{"compound": "K2NaMnBr5", "space_group": "Cmc21", "method": "HSE06", "theoretical band gap [eV]": 4.77}
{"compound": "Zr2Ni2GaBi", "space_group": "I-42d", "method": "r²SCAN shifted to the HSE06 gap + SOC", "refractive index at 589 nm (across c)": 4.53, "refractive index at 589 nm (along c)": 4.80}
{"compound": "C17H17N3O2", "space_group": "Pc", "method": "r²SCAN+rVV10", "nearest neighbours (H–N) [Å]": 1.01, "nearest neighbours (C–H) [Å]": 1.08, "nearest neighbours (C–O) [Å]": 1.24, "nearest neighbours (C–N) [Å]": 1.34, "nearest neighbours (C–C) [Å]": 1.38}
{"compound": "C6H9N3S", "space_group": "P-1", "method": "r²SCAN+rVV10", "nearest neighbours (H–N) [Å]": 1.02, "nearest neighbours (C–H) [Å]": 1.08, "nearest neighbours (C–N) [Å]": 1.32, "nearest neighbours (N–N) [Å]": 1.38, "nearest neighbours (C–S) [Å]": 1.67}
{"compound": "C20H24N2O14Rb2", "space_group": "P-1", "method": "r²SCAN+rVV10 shifted to the HSE06 gap", "refractive index at long wavelengths": 1.77, "electronic permittivity": 3.12, "refractive index at 589 nm": 1.88, "birefringence at long wavelengths": 0.351, "birefringence at 589 nm": 0.526, "onset of direct absorption at 1 per μm [eV]": 2.83}
{"compound": "BaCu2Al", "space_group": "R-3m", "method": "r²SCAN", "formation energy [eV per atom]": -0.22}
{"compound": "Cs2AmCl6", "space_group": "I4/mmm", "method": "r²SCAN+rVV10", "volume [Å³ per atom]": 31.7}
{"compound": "Ca4SiP", "space_group": "I41/amd", "method": "r²SCAN", "interband ε2 (3 eV)": 8.3, "interband ε2 (5 eV)": 8.2}
{"compound": "C14H12Cl3N5Os", "space_group": "C2/c", "method": "r²SCAN+rVV10", "electrons per atom (filled shells, H 1s)": 0.7, "band centre from the valence band top (filled shells, H 1s) [eV]": -6.37, "electrons per atom (filled shells, Cl 3p)": 5.5, "band centre from the valence band top (filled shells, Cl 3p) [eV]": -2.11}
{"compound": "SrNiZn11", "space_group": "C2/m", "method": "r²SCAN", "states at the Fermi level per eV per atom of its element (Sr 4d)": 1.05, "states at the Fermi level per eV per atom of its element (Ni 3d)": 0.76, "states at the Fermi level per eV per atom of its element (Zn 3d)": 0.009}
{"compound": "MgRh5Zn6", "space_group": "Immm", "method": "r²SCAN", "nearest neighbours (Rh–Zn) [Å]": 2.53, "nearest neighbours (Mg–Zn) [Å]": 2.69}
{"compound": "BaAg2ZrS4", "space_group": "I222", "method": "r²SCAN+rVV10", "elastic constant (C44) [GPa]": 10.8, "elastic constant (C55) [GPa]": 7.9, "elastic constant (C66) [GPa]": 18.0}